DFT results

| Crystal | Symmetry | Case | Functional | Energy of formation [eV per atom] | expt. |
|---|---|---|---|---|---|
| H6 Pt1 Sr2 | Cmce, no. 64 | - | r²SCAN | -0.7 | - |
| Co2GaAl | P4/mmm | - | r²SCAN | -0.4 | - |
| Ba1 Ir2 Ni1 | R3m, no. 160 | - | r²SCAN | -0.2 | - |
| Cs1 Se4 | P21/c, no. 14 | - | r²SCAN+rVV10 | -0.5 | - |
| LiCr(CO3)2 | R-3 | - | r²SCAN | -1.9 | - |
| Nd1 Te1 | Fm-3m, no. 225 | treated as non-magnetic | r²SCAN | -1.7 | Nd1 Te1 (Fm-3m): formation enthalpy -72 kcal/mol (298 K) |
| Ag2 Ca1 S4 Sn1 | P-42m, no. 111 | - | r²SCAN | -0.8 | - |
| orthorhombic CaMoO3 | - | - | r²SCAN+U | -2.6 | formation enthalpy -299.4 kcal/mol (298 K) |